With HSE06, we obtain for Ca4P2Te (space group Fd-3m) a theoretical bandgap of 2.3 eV.
Calculations on BrClHg2 (space group #107) with HSE06 yield a theoretical bandgap of 3.0 eV.
Calculations on GdLu7O12 (space group I212121) with HSE06 yield a theoretical bandgap of 5.2 eV.
Calculations on ZrRuRh2B (space group P4/mmm) with r2SCAN yield a theoretical bandgap of 0.0 eV.
Calculations on K3CeBi3Se8 (space group R-3m) with r2SCAN+rVV10 yield a theoretical bandgap of 1.1 eV.
With r2SCAN, we obtain for lithium manganese sulfide (LiMn3S6) (space group #12) a theoretical bandgap of 0.0 eV.
With HSE06, we obtain for lead oxide (PbO) (space group #42) a theoretical bandgap of 2.7 eV. Experiment gives PbO (phase not stated) a band gap of 2.8 eV.
With HSE06, we obtain for radium lead thorium oxide (Ra2PbThO6) (space group #148) a theoretical bandgap of 3.7 eV.